Calculated properties

DFT-r2SCAN gives pyrochlore Zr$_2$Lu$_2$O$_7$ in Fd-3m, No. 227 a hole mass (harmonic mean over directions) of 1.243 m_e and a median energy of the optical transitions of 8.934 eV.

r²SCAN+D4 gives Cs$_2$TeO$_2$F$_4$ in C2/m, No. 12 (remark: doubtful) a hole mass (harmonic mean over directions) of 4.445 m_e.

DFT-PBEsol predicts that Be$_2$GeSiP$_4$ in I-4, No. 82 has a hole mass (harmonic mean over directions) of 0.270 m_e, a shear modulus (Hill average) of 66.91 GPa, a Young's modulus (Hill average) of 162.2 GPa, an elastic constant C11 of 159.8 GPa, an elastic constant C12 of 60.31 GPa and an elastic constant C13 of 60.66 GPa.

HSEsol gives La5YC3Se3 in Cm (remark: doubtful) a hole mass (harmonic mean over directions) of 0.744 m_e.

DFT-PBEsol gives NiLaO$_6$I in P312, No. 149 (remark: doubtful) a hole mass (harmonic mean over directions) of 4.468 m_e.

OFR2 gives Be$_2$GeSiAs$_2$P$_2$ in P1, No. 1 a hole mass (harmonic mean over directions) of 0.272 m_e and an energy of mixing from Be2GeSiP4 and Be2GeSiAs4 in the I-4 structure of 3.640 meV/atom.

DFT-r2SCAN predicts that cesium vanadium chloride (CsVCl$_6$) in C2/m, No. 12 (remark: doubtful) has a hole mass (harmonic mean over directions) of 2.144 m_e.

DFT-PBEsol predicts that tantalum niobium oxide (Ta$_3$NbO$_6$) in P-1, No. 2 has a hole mass (harmonic mean over directions) of 2.583 m_e and an energy of mixing from Nb2O3 and Ta2O3 in the R-3 structure of -14.94 meV/atom.

DFT (LDA) predicts that HfGeO$_4$ in I4$_1$/amd, No. 141 has a hole mass (harmonic mean over directions) of 2.270 m_e.

DFT-PBEsol gives SrSn2O3 in Cmcm a hole mass (harmonic mean over directions) of 0.205 m_e.

MS-PBEl predicts that lutetium niobium vanadium oxide (Lu$_2$NbVO$_8$) in C2, No. 5 (remark: doubtful) has a hole mass (harmonic mean over directions) of 2.108 m_e.

DFT-HSE06 gives TlLi$_2$AsSe$_4$ in I-42m, No. 121 (remark: doubtful) a hole mass (harmonic mean over directions) of 0.458 m_e.

DFT-r2SCAN predicts that Al4InP3Sb2 in Imm2 has a hole mass (harmonic mean over directions) of 0.313 m_e and an energy of mixing from In5P3Sb2 and Al5P3Sb2 in the Imm2 structure of 12.07 meV/atom.

rVV10 predicts that a sheet of PoSbBr in P3m1 (1 layer) has a hole mass (harmonic mean over directions) of 0.859 m_e.

DFT-PBEsol predicts that RhBaO$_6$I in P312, No. 149 has a hole mass (harmonic mean over directions) of 3.026 m_e, a shear modulus (Hill average) of 39.02 GPa, a Young's modulus (Hill average) of 103.5 GPa, an elastic constant C11 of 192.2 GPa and an elastic constant C12 of 105.0 GPa.

DFT-PBEsol predicts that MgCd$_4$S$_3$Se$_2$ in Cm, No. 8 has a hole mass (harmonic mean over directions) of 0.313 m_e.

DFT (LDA) gives a 2D form of InSbSSe$_2$ in P3m1, No. 156 (2 layers) a hole mass (harmonic mean over directions) of 0.420 m_e.

OFR2 gives Cd$_3$MgSe$_3$Te in P3m1, No. 156 a hole mass (harmonic mean over directions) of 0.305 m_e.

DFT-HSE06 gives AlPTe$_2$Se$_2$ in P1, No. 1 (remark: doubtful) a hole mass (harmonic mean over directions) of 0.795 m_e.

DFT-PBEsol gives MgKSbBr$_4$Cl$_2$ in C2, No. 5 (remark: doubtful) a hole mass (harmonic mean over directions) of 2.886 m_e.

DFT-PBEsol gives gallium aluminum arsenide (GaAl$_2$As$_3$) in Cmc2$_1$, No. 36 a hole mass (harmonic mean over directions) of 0.226 m_e, a shear modulus (Hill average) of 38.80 GPa, a Young's modulus (Hill average) of 98.64 GPa, a Poisson's ratio (Hill average) of 0.271 and a Vickers hardness (empirical estimate) of 5.859 GPa.

vdW-DF3-opt1 gives Ca2Nb2O7 in C2/m (remark: doubtful) a hole mass (harmonic mean over directions) of 1.833 m_e.

r²SCAN-L gives zirconium titanium sulfide (Zr$_2$TiS$_6$) in C2/m, No. 12 a hole mass (harmonic mean over directions) of 0.366 m_e.

MS0 gives Ca5Bi2O2 in P4/mmm a hole mass (harmonic mean over directions) of 0.206 m_e.

DFT-HSE06 predicts that HfCa$_6$Se$_2$S$_6$ in Fm-3m, No. 225 has a hole mass (harmonic mean over directions) of 0.615 m_e and an energy of mixing from Ca6HfS8 and Ca6HfSe8 in the Fm-3m structure of 12.49 meV/atom.

rVV10 predicts that a 2D form of CrAgP$_2$S$_6$ in P2/c, No. 13 (2 layers) (remark: not the ground state; doubtful) has a hole mass (harmonic mean over directions) of 1.403 m_e.

mBJ predicts that monoclinic Ir<sub>2</sub>BiAsS<sub>2</sub> in P2<sub>1</sub> has a hole mass (harmonic mean over directions) of 0.512 m_e.

DFT-PBEsol gives cubic PbRbBr$_3$ a hole mass (harmonic mean over directions) of 0.132 m_e.

DFT-PBEsol gives lutetium tantalum niobium oxide (Lu$_2$TaNbO$_8$) in P2, No. 3 a hole mass (harmonic mean over directions) of 1.725 m_e and an energy of mixing from LuTaO4 and LuNbO4 in the P2/c structure of 0.280 meV/atom.

DFT-r2SCAN gives MgCs$_2$BrCl$_3$ in Immm, No. 71 a hole mass (harmonic mean over directions) of 1.412 m_e, a shear modulus (Hill average) of 8.25 GPa, a Young's modulus (Hill average) of 21.73 GPa, an energy of mixing from Cs2MgCl4 and Cs2MgBr4 in the I4/mmm structure of 17.82 meV/atom, a Poisson's ratio (Hill average) of 0.317 and a longitudinal speed of sound in a polycrystal of 3.009 km/s.

rVV10 predicts that a 2D form of TiP$_2$O$_6$F$_2$ in P-3m1, No. 164 (1 layer) has a hole mass (harmonic mean over directions) of 1.341 m_e.

DFT-r2SCAN gives Cd$_6$S$_2$SeTe$_3$ in Cm, No. 8 a hole mass (harmonic mean over directions) of 0.237 m_e.